Hf$_3$ScO in Pm-3m, no. 221 by DFT (r2SCAN) => ρ$_{calc}$ 10.79 g cm⁻³, decomposition energy (negative if stable) 239 meV/atom, cohesive energy (E$_{coh}$) 6.24 eV/atom, density of states at the Fermi level 1.06 per eV per atom
SnHf$_2$C MAX phase (10-10) surface in P6$_3$/mmc, no. 194 by DFT (r2SCAN) => surface energy per unit area 1.7 J m⁻²
Ti2Sn3O10 in Cmm2 by hybrid DFT (HSE06) => theoretical minimum vertical gap between the valence and conduction bands 3.61 eV, theoretical E$_g$ (with SOC) 3.62 eV
BeTi in Pm-3m, no. 221 by DFT-PBEsol => modulus of rigidity 80 GPa, Young's modulus of elasticity 199 GPa
EuO in Fm-3m, no. 225 by r2SCAN+rVV10 => maximum local magnetic moment 6.63 μ_B, magnetic polarization J 2.57 T, magnitude of the spin polarisation P at the Fermi energy 83 %, FM stabilisation energy against the most favourable competing order 42 meV per magnetic atom; vs expt.: ordered moment = 6.9 μB (rock salt, for Eu), saturation magnetisation = 2.4 T (0 K)
Mo$_2$Nb$_3$Ti$_4$ in P-1, no. 2 by DFT-PBEsol => volume per atom 16 Å³ per atom
AlFeTb in Amm2, no. 38 by DFT (r2SCAN) => average formation energy E$_f$ for a vacancy set 1.86 eV
GaTa$_3$C in Cmcm, no. 63 by DFT (r2SCAN) => ρ$_{calc}$ 14.24 g cm⁻³, decomposition energy (negative if stable) 5 meV/atom, cohesive energy (E$_{coh}$) 7.38 eV/atom, density of states at the Fermi level 0.38 per eV per atom
SnMgAg$_2$Se$_4$ in I-42m, no. 121 by hybrid DFT (HSE06) => theoretical minimum vertical gap between the valence and conduction bands 1.02 eV, theoretical E$_g$ (with SOC) 0.94 eV
AgCuHgSnTe4 in I-4, start: HSE06 by G0W0@HSE06 => min. E$_g$^dir (G0W0, HSE06 start) 0.21 eV, smallest vertical gap relative to the band gap E$_g$, both from HSE06-based G₀W₀ 0.00 eV
Ir$_2$RuSi$_2$ (01-11) surface in P-3m1, no. 164 by DFT (r2SCAN) => E$_{ads}$ of OH (r2SCAN) -1.20 eV
Na$_2$Se$_2$O$_7$ (101) surface in P-1, no. 2 by r2SCAN+rVV10 => surface energy per unit area 0.3 J m⁻²